Formula & Case & Functional & Remark & E(solute at its most stable site on either fracture surface) − E(solute on an interstitial site in bulk Cu) [eV] \\
\hline
N at the Σ9 (221)[1-10] symmetric tilt grain boundary in fcc Cu & one solute atom per 0.77 nm² & r²SCAN & not checked against measurements & -0.95 \\